Ti<sub>3</sub>Pd<sub>5</sub> (space group P4/mmm) | DFT-HSE06 | density of states N(E) averaged over approximately E<sub>F</sub> ± 0.2 eV: 0.464 states/eV per atom
AgInSn<sub>5</sub> (space group P4/mmm) | r2SCAN+SOC | density of states N(E) averaged over approximately E<sub>F</sub> ± 0.2 eV: 0.506 states/eV per atom
CaIr<sub>2</sub>Ga<sub>2</sub> (space group P4/mbm) | DFT-r2SCAN | density of states N(E) averaged over approximately E<sub>F</sub> ± 0.2 eV: 0.265 states/eV per atom
YAu2Zn5 (space group Immm) | DFT-PBEsol | density of states N(E) averaged over approximately E<sub>F</sub> ± 0.2 eV: 0.354 states/eV per atom
Sc2PAs (space group R-3m) | rev-vdW-DF2 | density of states N(E) averaged over approximately E<sub>F</sub> ± 0.2 eV: 0.135 states/eV per atom
ordered Ta<sub>0.5</sub>Nb<sub>0.5</sub>Mo (space group Pmmm), -3% (010) biaxial strain | DFT-PBEsol | density of states N(E) averaged over approximately E<sub>F</sub> ± 0.2 eV: 0.625 states/eV per atom | average Fermi velocity: 7.278 10⁵ m/s | strain energy E<sub>s</sub>: 33.05 meV atom⁻¹ | half-trace of the in-plane stress tensor (compression negative): -11.23 GPa
Ti<sub>2</sub>Cu<sub>3</sub> (space group I4/mmm), sheared by +2.25% between the [001] and [100] axes | DFT (LDA) | density of states N(E) averaged over approximately E<sub>F</sub> ± 0.2 eV: 1.061 states/eV per atom | max. atomic spin moment m<sub>s</sub>: 0.000 μ_B
ZrCo<sub>2</sub>Sb<sub>2</sub> (space group P-3m1) | DFT-r2SCAN | density of states N(E) averaged over approximately E<sub>F</sub> ± 0.2 eV: 0.696 states/eV per atom
Y<sub>4</sub>Ir<sub>3</sub>Au (space group P4/mmm), at 3 GPa | rSCAN (remark: doubtful) | density of states N(E) averaged over approximately E<sub>F</sub> ± 0.2 eV: 0.382 states/eV per atom
C15 PuNi<sub>2</sub> (space group Fd-3m) | LDA (VWN) | density of states N(E) averaged over approximately E<sub>F</sub> ± 0.2 eV: 2.325 states/eV per atom | spin polarization ratio near the Fermi energy: 82.10 % | max. atomic spin moment m<sub>s</sub>: 4.606 μ_B
L10 VIr (space group P4/mmm) | DFT-PBEsol | density of states N(E) averaged over approximately E<sub>F</sub> ± 0.2 eV: 1.078 states/eV per atom | average Fermi velocity: 4.486 10⁵ m/s | VRH shear modulus G: 134.1 GPa | Hill-averaged Young's modulus: 350.4 GPa | elastic modulus C<sub>11</sub>: 541.0 GPa | elastic modulus C<sub>12</sub>: 127.4 GPa
Ba<sub>4</sub>Pt<sub>2</sub>AuZn (space group P-6m2), +2.4% equibiaxial strain in (11-20), other strain components zero | DFT-PBEsol | density of states N(E) averaged over approximately E<sub>F</sub> ± 0.2 eV: 0.720 states/eV per atom
TiFe<sub>4</sub>Ir (space group F-43m), +2.4% uniaxial deformation along [001], cell otherwise fixed | DFT-r2SCAN (remark: doubtful) | density of states N(E) averaged over approximately E<sub>F</sub> ± 0.2 eV: 0.866 states/eV per atom | spin polarization ratio near the Fermi energy: -57.63 % | max. atomic spin moment m<sub>s</sub>: 2.756 μ_B | orbital contribution to the magnetic moment of the most magnetic element: 0.084 μ_B | strain energy E<sub>s</sub>: 6.292 meV atom⁻¹ | uniaxial stress σ (positive in tension): 6.293 GPa
TiTaSTe<sub>3</sub> (space group P3m1) | DFT-r2SCAN | density of states N(E) averaged over approximately E<sub>F</sub> ± 0.2 eV: 0.612 states/eV per atom
rock-salt GaTe (space group Fm-3m), at 4 GPa | DFT-HSE06 | density of states N(E) averaged over approximately E<sub>F</sub> ± 0.2 eV: 0.354 states/eV per atom | average Fermi velocity: 12.61 10⁵ m/s
ZrMo5 (space group Cmmm) | DFT-r2SCAN | density of states N(E) averaged over approximately E<sub>F</sub> ± 0.2 eV: 0.466 states/eV per atom | VRH shear modulus G: 99.82 GPa | Hill-averaged Young's modulus: 261.6 GPa | Poisson's ratio ν<sub>H</sub> in the Hill approximation: 0.311 | aggregate compressional wave velocity V<sub>P</sub>: 6.149 km/s | polycrystalline transverse sound velocity: 3.223 km/s
W2VS4Te2 (space group P3m1) | rMGGAC | density of states N(E) averaged over approximately E<sub>F</sub> ± 0.2 eV: 0.200 states/eV per atom | spin polarization ratio near the Fermi energy: -86.80 % | max. atomic spin moment m<sub>s</sub>: 0.840 μ_B
L12 VIr<sub>3</sub> | LDA (VWN) | density of states N(E) averaged over approximately E<sub>F</sub> ± 0.2 eV: 0.573 states/eV per atom | average Fermi velocity: 4.684 10⁵ m/s
V<sub>2</sub>Fe (space group I4/mmm) | DFT-r2SCAN (remark: doubtful) | density of states N(E) averaged over approximately E<sub>F</sub> ± 0.2 eV: 0.586 states/eV per atom | average Fermi velocity: 4.076 10⁵ m/s | spin polarization ratio near the Fermi energy: 13.70 % | VRH shear modulus G: 102.8 GPa | Hill-averaged Young's modulus: 256.6 GPa | elastic modulus C<sub>11</sub>: 330.1 GPa
VTi<sub>2</sub>S<sub>2</sub>Se<sub>4</sub> (space group P3m1) | HSE06+D3(BJ) | density of states N(E) averaged over approximately E<sub>F</sub> ± 0.2 eV: 0.065 states/eV per atom | spin polarization ratio near the Fermi energy: 36.90 % | max. atomic spin moment m<sub>s</sub>: 1.297 μ_B
V<sub>2</sub>CoSn (space group Immm) | MS-PBEl | density of states N(E) averaged over approximately E<sub>F</sub> ± 0.2 eV: 0.925 states/eV per atom | average Fermi velocity: 2.906 10⁵ m/s
Mo<sub>4</sub>Zr (space group I4/m) | WC | density of states N(E) averaged over approximately E<sub>F</sub> ± 0.2 eV: 0.564 states/eV per atom
Sn<sub>2</sub>Te<sub>3</sub> (space group R-3m), -1.5% (0001) biaxial strain | rVV10 | density of states N(E) averaged over approximately E<sub>F</sub> ± 0.2 eV: 0.507 states/eV per atom | strain energy E<sub>s</sub>: 1.898 meV atom⁻¹ | half-trace of the in-plane stress tensor (compression negative): -0.652 GPa
Co<sub>4</sub>CuIn (space group F-43m), noncollinear tetrahedral spin configuration | DFT (LDA) | density of states N(E) averaged over approximately E<sub>F</sub> ± 0.2 eV: 1.727 states/eV per atom | max. atomic spin moment m<sub>s</sub>: 0.627 μ_B
orthorhombic PdSn, uniaxial strain ε = -0.8% along [010] | DFT-r2SCAN | density of states N(E) averaged over approximately E<sub>F</sub> ± 0.2 eV: 0.229 states/eV per atom | strain energy E<sub>s</sub>: 0.144 meV atom⁻¹ | uniaxial stress σ (positive in tension): -0.293 GPa
Ge<sub>4</sub>SiC (space group P3m1) | GAM | density of states N(E) averaged over approximately E<sub>F</sub> ± 0.2 eV: 0.083 states/eV per atom
NiPd<sub>2</sub>Co (space group I4/mmm) | DFT-r2SCAN (remark: doubtful: it relaxed to a cell whose proportions differ from the given one's by over 8%) | density of states N(E) averaged over approximately E<sub>F</sub> ± 0.2 eV: 0.861 states/eV per atom | average Fermi velocity: 3.380 10⁵ m/s | spin polarization ratio near the Fermi energy: -71.63 % | VRH shear modulus G: 65.05 GPa | Hill-averaged Young's modulus: 174.5 GPa | elastic modulus C<sub>11</sub>: 263.1 GPa
MgFeCl6 (space group R-3) | BLYP (remark: doubtful: the average over energy may be far from the value at the Fermi level itself, and can even change the other way) | density of states N(E) averaged over approximately E<sub>F</sub> ± 0.2 eV: 0.663 states/eV per atom | spin polarization ratio near the Fermi energy: 89.16 %
CrMn<sub>2</sub>AlB<sub>4</sub> (space group Pmmm) | HSE12s | density of states N(E) averaged over approximately E<sub>F</sub> ± 0.2 eV: 0.167 states/eV per atom | VRH shear modulus G: 225.5 GPa | Hill-averaged Young's modulus: 537.5 GPa | Poisson's ratio ν<sub>H</sub> in the Hill approximation: 0.192 | aggregate compressional wave velocity V<sub>P</sub>: 9.960 km/s | polycrystalline transverse sound velocity: 6.151 km/s
Y4SiSe3 (space group I4/mmm) | DFT-PBEsol | density of states N(E) averaged over approximately E<sub>F</sub> ± 0.2 eV: 0.335 states/eV per atom
GaN<sub>4</sub> (space group C2/m) | DFT-r2SCAN | density of states N(E) averaged over approximately E<sub>F</sub> ± 0.2 eV: 0.294 states/eV per atom
Zr<sub>4</sub>AsSe<sub>5</sub> (space group C2/m) | HSE12 | density of states N(E) averaged over approximately E<sub>F</sub> ± 0.2 eV: 0.269 states/eV per atom